Calculated properties

rev-vdW-DF2 run on solid In(C13H25N2)(C4H9)2 (C13H25N2 has SMILES CC(=CC(C)=NC(C)(C)C)[N-]C(C)(C)C, C4H9 has SMILES [CH2-]C(C)C), molecular crystal, P21/c symmetry, primitive-cell Z = 4, hypothetical structure with the Al analogue as template (remark: this method missed its lab check on differences between like compounds; this functional's sublimation energies depend on the pseudopotentials) finished: static sublimation energy (no vibrations) = 136.3 kJ/mol, sublimation enthalpy at 298 K (estimated as the static energy minus 2RT) = 131.4 kJ/mol, energy to separate the crystal into unrelaxed molecules = 141.4 kJ/mol, energy change of a free molecule on relaxing from its shape in the crystal = -5.1 kJ/mol
rev-vdW-DF2 run on solid Ti(C17H29)(C7H7) (C17H29 has SMILES CC(C)(C)c1cc(C(C)(C)C)[c-](C(C)(C)C)c1, C7H7 has SMILES C1=CC=C[CH-]C=C1), molecular crystal, P21/c symmetry, primitive-cell Z = 4, hypothetical structure with the Zr analogue as template (remark: this method missed its lab check on differences between like compounds; this functional's sublimation energies depend on the pseudopotentials) finished: static sublimation energy (no vibrations) = 125.8 kJ/mol, sublimation enthalpy at 298 K (estimated as the static energy minus 2RT) = 120.8 kJ/mol, energy to separate the crystal into unrelaxed molecules = 132.5 kJ/mol, energy change of a free molecule on relaxing from its shape in the crystal = -6.7 kJ/mol
r²SCAN+rVV10//rev-vdW-DF2 run on solid Pd(C11H21N2)2 (C11H21N2 has SMILES CC(=CC(C)=NC(C)C)[N-]C(C)C), crystalline molecular solid, P-1 symmetry, primitive-cell Z = 2 (remark: the same calculation in rev-vdW-DF2 missed its lab check on differences between like compounds) finished: static sublimation energy (no vibrations) = 145.3 kJ/mol, sublimation enthalpy at 298 K (estimated as the static energy minus 2RT) = 140.3 kJ/mol
rev-vdW-DF2 run on solid Sn(S2CNEt2)4, crystalline molecular solid, C2/c symmetry, primitive-cell Z = 2 (remark: this method missed its lab check on differences between like compounds; this functional's sublimation energies depend on the pseudopotentials) finished: static sublimation energy (no vibrations) = 257.1 kJ/mol, sublimation enthalpy at 298 K = 253.0 kJ/mol, energy to separate the crystal into unrelaxed molecules = 274.0 kJ/mol, energy change of a free molecule on relaxing from its shape in the crystal = -16.8 kJ/mol
r²SCAN+rVV10//rev-vdW-DF2 run on solid Sm(C2H12B2N)3(thf) (C2H12B2N has SMILES [BH3-][N+]([BH3-])(C)C), molecular crystal, space group Pca21, 8 formula units per primitive cell (remark: the same calculation in rev-vdW-DF2 missed its lab check on differences between like compounds) finished: static sublimation energy (no vibrations) = 134.4 kJ/mol, sublimation enthalpy at 298 K (estimated as the static energy minus 2RT) = 129.5 kJ/mol
r²SCAN-D4//rev-vdW-DF2 run on solid Pd(C11H11N2)(acac) (C11H11N2 has SMILES Cc1cc(C)c(-c2ccccn2)[n-]1), molecular crystal, space group P21/c, 8 formula units per primitive cell (remark: the same calculation in rev-vdW-DF2 missed its lab check on differences between like compounds) finished: static sublimation energy (no vibrations) = 143.1 kJ/mol, sublimation enthalpy at 298 K (estimated as the static energy minus 2RT) = 138.1 kJ/mol, D4 dispersion part of the static sublimation energy = 86.5 kJ/mol
PBE0-D4//rev-vdW-DF2 run on solid Sr(C17H29)2(thf) (C17H29 has SMILES CC(C)(C)c1cc(C(C)(C)C)[c-](C(C)(C)C)c1), molecular crystal, space group P21/c, 4 formula units per primitive cell, hypothetical packing copied from the Ba analogue (remark: the same calculation in rev-vdW-DF2 missed its lab check on differences between like compounds) finished: static sublimation energy (no vibrations) = 137.4 kJ/mol, sublimation enthalpy at 298 K (estimated as the static energy minus 2RT) = 132.4 kJ/mol, D4 dispersion part of the static sublimation energy = 162.4 kJ/mol
rev-vdW-DF2 run on solid Pt(cod)(C4F9)2 (C4F9 has SMILES F[C-](F)C(F)(F)C(F)(F)C(F)(F)F), crystalline molecular solid, P-1 symmetry, primitive-cell Z = 4 (remark: this method missed its lab check on differences between like compounds; this functional's sublimation energies depend on the pseudopotentials) finished: static sublimation energy (no vibrations) = 133.5 kJ/mol, sublimation enthalpy at 298 K (estimated as the static energy minus 2RT) = 128.5 kJ/mol, energy to separate the crystal into unrelaxed molecules = 145.5 kJ/mol, energy change of a free molecule on relaxing from its shape in the crystal = -12.0 kJ/mol
PBE0-D4//rev-vdW-DF2 run on solid Sr(hmds)2(tmeda), crystalline molecular solid, C2/c symmetry, primitive-cell Z = 2 (remark: the same calculation in rev-vdW-DF2 missed its lab check on differences between like compounds) finished: static sublimation energy (no vibrations) = 140.5 kJ/mol, sublimation enthalpy at 298 K (estimated as the static energy minus 2RT) = 135.6 kJ/mol, D4 dispersion part of the static sublimation energy = 145.9 kJ/mol
r²SCAN-D4//rev-vdW-DF2 run on solid Zr(C15H28N3)(NMe2)3 (C15H28N3 has SMILES CN(C)C(=NC1CCCCC1)[N-]C1CCCCC1), molecular crystal, P21/c symmetry, primitive-cell Z = 4, hypothetical structure with the Ti analogue as template (remark: the same calculation in rev-vdW-DF2 missed its lab check on differences between like compounds) finished: static sublimation energy (no vibrations) = 126.5 kJ/mol, sublimation enthalpy at 298 K (estimated as the static energy minus 2RT) = 121.6 kJ/mol, D4 dispersion part of the static sublimation energy = 90.4 kJ/mol
r²SCAN-D4//rev-vdW-DF2 run on solid Sn(C12H28NP2SeTe)2 (C12H28NP2SeTe has SMILES CC(C)P(=[Se])(N=P([Te-])(C(C)C)C(C)C)C(C)C), crystalline molecular solid, P21/c symmetry, primitive-cell Z = 4 (remark: the same calculation in rev-vdW-DF2 missed its lab check on differences between like compounds) finished: static sublimation energy (no vibrations) = 189.5 kJ/mol, sublimation enthalpy at 298 K (estimated as the static energy minus 2RT) = 184.6 kJ/mol, D4 dispersion part of the static sublimation energy = 134.8 kJ/mol
r²SCAN+rVV10//rev-vdW-DF2 run on solid Tb(bipy)(hfac)3, molecular solid with P-1 symmetry, 4-formula-unit primitive cell, idealized ordered version of a disordered crystal (remark: the same calculation in rev-vdW-DF2 missed its lab check on differences between like compounds) finished: static sublimation energy (no vibrations) = 197.3 kJ/mol, sublimation enthalpy at 298 K (estimated as the static energy minus 2RT) = 192.4 kJ/mol
rev-vdW-DF2 run on solid Al(C9H15N2)2(Me) (C9H15N2 has SMILES CC(C)(C)NCc1ccc[n-]1), crystalline molecular solid, P21/c symmetry, primitive-cell Z = 8 (remark: this method missed its lab check on differences between like compounds; this functional's sublimation energies depend on the pseudopotentials) finished: static sublimation energy (no vibrations) = 135.7 kJ/mol, sublimation enthalpy at 298 K (estimated as the static energy minus 2RT) = 130.7 kJ/mol, energy to separate the crystal into unrelaxed molecules = 140.5 kJ/mol, energy change of a free molecule on relaxing from its shape in the crystal = -4.8 kJ/mol
r²SCAN+rVV10//rev-vdW-DF2 run on solid Os(C9H12)(acac)2 (C9H12 has SMILES C1=CC2CC=CC(C1)C2), molecular crystal, P-1 symmetry, primitive-cell Z = 2, hypothetical structure with the Ru analogue as template (remark: the same calculation in rev-vdW-DF2 missed its lab check on differences between like compounds) finished: static sublimation energy (no vibrations) = 143.1 kJ/mol, sublimation enthalpy at 298 K = 137.9 kJ/mol
rev-vdW-DF2 run on solid Fe(C5H4Cl)2 (C5H4Cl has SMILES Clc1cc[cH-]c1), crystalline molecular solid, C2/c symmetry, primitive-cell Z = 2 (remark: this method missed its lab check on differences between like compounds; this functional's sublimation energies depend on the pseudopotentials) finished: static sublimation energy (no vibrations) = 100.5 kJ/mol, sublimation enthalpy at 298 K = 95.0 kJ/mol, energy to separate the crystal into unrelaxed molecules = 102.2 kJ/mol, energy change of a free molecule on relaxing from its shape in the crystal = -1.6 kJ/mol
r²SCAN+rVV10//rev-vdW-DF2 run on solid Ti(C13H21)(C7H7) (C13H21 has SMILES CC(C)(C)c1cc[c-](C(C)(C)C)c1, C7H7 has SMILES C1=CC=C[CH-]C=C1), molecular crystal, P21/c symmetry, primitive-cell Z = 4, hypothetical structure with the Zr analogue as template (remark: the same calculation in rev-vdW-DF2 missed its lab check on differences between like compounds) finished: static sublimation energy (no vibrations) = 127.0 kJ/mol, sublimation enthalpy at 298 K (estimated as the static energy minus 2RT) = 122.0 kJ/mol